At the r2SCAN+rVV10 level, the (116) surface of Mg7Au2In (space group I4/mmm) shows a specific surface energy of 0.9 J/m2.
At the HSE06, on the structure from r2SCANh, of the electrons alone, at long wavelengths level, Ca$_3$Ga$_2$Ge$_3$O$_{12}$ garnet shows an index of refraction calculated with HSE06 of 1.827 and a HSE06-calculated refractive-index anisotropy Δn of 0.000. Measurements on Ca3Ga2Ge3O12 (Ia-3d) find a refractive index of 1.846 (at 589 nm).
At the r2SCAN+rVV10 level, KTeF$_5$ (space group Pbcm, no. 57) shows a shear modulus G of 11 GPa and a Young modulus of 28 GPa.
At the Boltzmann equation in the hybrid HSE06 level, KCuZrS$_3$ (space group Cmcm, no. 63) shows a fraction of the lattice thermal conductivity due to wave-like tunneling at room temperature with the HSE06 hybrid functional of 10.28 %, an anisotropy factor κ$_{lat}$(max)/κ$_{lat}$(min) at room temperature from the BTE with the HSE06 hybrid functional of 4.98, a HSE06-BTE phonon thermal conductivity at room temperature, minimised over all directions of 0.70 W/(m·K), a mode-averaged phonon linewidth normalized by frequency at room temperature with the HSE06 hybrid functional of 4.0 % and an average lattice thermal conductivity at room temperature from the Boltzmann transport equation (HSE06) of 2.20 W/(m·K).
According to r2SCAN, of the electrons alone, at long wavelengths, BiScTe$_3$ (space group R3m, no. 160) has a birefringence magnitude of 0.541 and a refractive index of 3.843.
At the PBEsol level, ZrMo$_7$ (space group P4/mmm, no. 123) shows a compression modulus of 249 GPa.
According to phonons at Γ and the response to a field (r2SCAN), Ag$_2$CdGeTe$_4$ (space group Pc, no. 7) (temperature: 600, bands: hse06, carriers: holes, doping: 19) has a static relative permittivity supplied to AMSET of 12.5 and an effective polar phonon frequency in energy units of 17 meV.
At the r2SCAN level, Zr$_3$CuC (space group Cmcm, no. 63) shows a compression modulus of 138 GPa.